First-principles data

compound & method & valence offset (film less substrate) [eV] & conduction offset (film less substrate) [eV] \\
\hline
Ba$_2$BiSbO$_6$(11$\bar{2}$0) on a MoSe$_2$(0001) substrate & r2SCAN+rVV10 with HSE06 band edges & -0.429 & 0.871 \\
Ca$_2$Ge(001) on an AgI(111)B substrate, coincidence cell 2 & r2SCAN+rVV10 with HSE06 band edges & 1.05 & -0.532 \\
Cu$_2$HgGeS$_4$(001) on a SrTiO$_3$(100) substrate & r2SCAN+rVV10 with HSE06 band edges & 1.45 & -0.807 \\
MgF$_2$(101) on a BaSiO$_3$(001) substrate & r2SCAN+rVV10 with HSE06 band edges & -2.10 & 1.07 \\